{"formula": "Ca3SrO4", "sg": "Cmmm", "xc": "GGA-PBEsol", "static dielectric constant ε_0": 18}
{"formula": "VCu2", "sg": "Immm", "xc": "HISS", "calculated electronic band gap [eV]": 0.0}